Calculated properties

## Ti₃W₂MoB₄ (space group Amm2, No. 38)
r2SCAN results
shear modulus: 193 GPa
Young's modulus: 466 GPa